Computed values

BiInZr₄N₂ (space group #187) was studied in r²SCAN, where its ħω_p equals 4.41 eV, its rms band velocity at the Fermi level equals 4.82 ×10⁵ m/s, its ρλ equals 13.1 ×10⁻¹⁶ Ω m², its min. plasma freq. equals 2.18 eV, its largest principal plasma frequency equals 5.18 eV and its resistivity–mean free path product along the best axis equals 9.54 ×10⁻¹⁶ Ω m².
Within r²SCAN, Pd₄Mn₃Mg (space group #69) is found to have a ħω_p of 2.92 eV, an rms band velocity at the Fermi level of 5.43 ×10⁵ m/s, a ρλ of 33.9 ×10⁻¹⁶ Ω m², a min. plasma freq. of 2.73 eV, a largest principal plasma frequency of 3.21 eV and a resistivity–mean free path product along the best axis of 29.7 ×10⁻¹⁶ Ω m².
Within r²SCAN, Al₄GaAg₃Sr₂ (space group #115) is found to have a ħω_p of 5.13 eV, an rms band velocity at the Fermi level of 7.19 ×10⁵ m/s, a ρλ of 13.8 ×10⁻¹⁶ Ω m², a min. plasma freq. of 3.91 eV, a largest principal plasma frequency of 5.65 eV and a resistivity–mean free path product along the best axis of 11.3 ×10⁻¹⁶ Ω m².
Within r²SCAN, Co₄Fe₃Mn (space group #123) is found to have a ħω_p of 5.41 eV, an rms band velocity at the Fermi level of 8.81 ×10⁵ m/s, a ρλ of 15.6 ×10⁻¹⁶ Ω m², a min. plasma freq. of 5.35 eV, a largest principal plasma frequency of 5.54 eV and a resistivity–mean free path product along the best axis of 15.0 ×10⁻¹⁶ Ω m².
Pt₃Pd₁₂Co (space group #123) was studied in r²SCAN, where its ħω_p equals 5.51 eV, its rms band velocity at the Fermi level equals 3.67 ×10⁵ m/s, its ρλ equals 7.64 ×10⁻¹⁶ Ω m², its min. plasma freq. equals 5.23 eV, its largest principal plasma frequency equals 5.65 eV and its resistivity–mean free path product along the best axis equals 7.28 ×10⁻¹⁶ Ω m².
Pd2Zn3In (space group P6/mmm) was studied in r²SCAN, where its ħω_p equals 6.88 eV, its rms band velocity at the Fermi level equals 8.79 ×10⁵ m/s, its ρλ equals 9.83 ×10⁻¹⁶ Ω m², its min. plasma freq. equals 6.23 eV, its largest principal plasma frequency equals 8.03 eV and its resistivity–mean free path product along the best axis equals 7.97 ×10⁻¹⁶ Ω m².
Ir₃RhFe₄ (space group #47) was studied in r²SCAN, where its ħω_p equals 1.92 eV, its rms band velocity at the Fermi level equals 2.78 ×10⁵ m/s, its ρλ equals 44.6 ×10⁻¹⁶ Ω m², its min. plasma freq. equals 1.80 eV, its largest principal plasma frequency equals 2.11 eV and its resistivity–mean free path product along the best axis equals 32.7 ×10⁻¹⁶ Ω m².
Within r²SCAN, RhCa₂B₁₀ (space group #55) is found to have a ħω_p of 3.10 eV, an rms band velocity at the Fermi level of 4.59 ×10⁵ m/s, a ρλ of 26.1 ×10⁻¹⁶ Ω m², a min. plasma freq. of 2.29 eV, a largest principal plasma frequency of 3.97 eV and a resistivity–mean free path product along the best axis of 17.7 ×10⁻¹⁶ Ω m².